Simulation summary

crystal & symmetry & system & functional & density of states within about 0.4 eV of the Fermi energy [states/eV per atom] \\
\hline
PtIn6 & P4/mmm, no. 123 & neutral Pt-site vacancy (V_Pt), 28-atom simulation cell & WC & 0.474 \\
Zr2RhPt3Si4 & P-4m2, no. 115 & substitutional Sc impurity at the Zr site (Sc_Zr), 1 out of 8 & DFT-PBEsol & 0.265 \\
Ru4Ir & R-3m, no. 166 & neutral N interstitial (N_i), 35-atom simulation cell & DFT-HSE06 & 0.736 \\
SrPdSn3 & I4mm, no. 107 & - & TASK & 0.280 \\
Mg5In & C2, no. 5 & substitutional Au impurity at the Mg site (Au_Mg) (site 5 of 5), 1 out of 50 & DFT-PBEsol & 0.401 \\
Zr2NiAl8 & P4/mmm, no. 123 & substitutional Co impurity at the Ni site (Co_Ni), 1 out of 4 & DFT (LDA) & 0.383 \\
Nb2Ni & I4/mcm, no. 140 & - & DFT-r2SCAN & 0.996 \\
Zr8C3N4 & C2/m, no. 12 & neutral C-site vacancy (V_C) (site 2 of 2), 30-atom simulation cell & DFT-r2SCAN & 0.293 \\
RuPd3Si4 & Pm, no. 6 & - & DFT (LDA) & 0.289 \\
CaNb3O6 & Immm & Se substituting for O (site 3 of 3), 1 in 24 & WC & 0.344 \\
Pt5SSe4Te5 & P3m1, no. 156 & neutral Cu interstitial (Cu_i), 45-atom simulation cell & MGGAC & 0.338 \\
Ti2Se3 & R-3, no. 148 & neutral Ti-site vacancy (V_Ti) (site 2 of 3), 30-atom simulation cell & DFT-PBEsol & 0.548 \\